Computed values

| Compound | Space group | System | Functional | E_form [eV/atom] |
|---|---|---|---|---|
| Ti2HfSrBa2O9 | Cmmm | - | DFT-PBEsol | -3.33 |
| Zn2PI | R3m | two-dimensional crystal, 1 layer | SevenNet-0+D3(BJ) (machine-learned potential) | -0.30 |